First-principles data

Cu$_2$TlInSe$_4$ in I-4, -2.4% [001] uniaxial strain / PET-OMAD-S (machine-learned potential) / strain energy: 1.285 meV atom⁻¹ / uniaxial stress (+ tensile, − compressive): -0.657 GPa
Si$_3$Ge$_5$ in Cm, biaxially strained by +1.5% in the (001) plane / PBEsol / strain energy: 4.725 meV atom⁻¹ / mean in-plane normal stress in the tension-positive convention: 2.265 GPa